Simulation summary

Ba$_2$GdCu$_3$O$_6$ (barium gadolinium copper oxide) [P4/mmm, #123] by r²SCAN, with a whole hole => X-ray absorption cross section at the first maximum of the oxygen K edge in the full-core-hole approximation 0.467 Mb, energy of the first absorption maximum at the oxygen K edge in the full-core-hole (FCH) approximation 530.16 eV, first inflection point of the O K-edge with a full core hole 529.0 eV, position of the oxygen K-edge absorption maximum in the full core-hole (FCH) approximation 535.6 eV
CsAsCl4 [P21] by DFT-r2SCAN => K$_0$ 9 GPa
Cu$_5$Ge (copper germanide) [R32, #155] by r²SCAN, from the optical spectrum => Drude plasma energy ħω_p 6.39 eV
Bi$_3$InSe$_6$ (bismuth indium selenide) [R3m, #160], element: Bi by r²SCAN, initial state alone => site-averaged Bi 4f7/2 BE (initial-state approximation) 157.42 eV, largest initial-state Bi 4f7/2 core-level shift between any two sites 0.12 eV